Task: estimate the B3LYP-D4/C-PCM with 12 explicit outer waters result for [Pd(C2H8N2)2]²⁺ in aqueous solution (square planar, singlet, ligand bound by 4 amine N; ligand, in any protonation state: ethylenediamine).
Answer: mean bond length from Pd to the ligand's amine N 2.062 Å, number of hydrogen bonds donated to the outer waters 7 and number of hydrogen bonds accepted from the outer waters 0.00